CsVOBrCl3 in P1 (+1% biaxial strain in the (100) plane) was studied in OFR2, where its theoretical minimum direct band gap equals 1.066 eV.